First-principles data

Within RPBE, O solute atom at the [1-10]-axis Σ3 symmetric tilt CSL boundary on the (111) plane of bcc Mo (one solute atom per 0.69 nm²) (remark: the same calculation in r2SCAN missed its lab check) is found to have a segregation energy at the most stable site, relative to an interstitial site in bulk Mo (negative = favorable segregation) of -2.37 eV.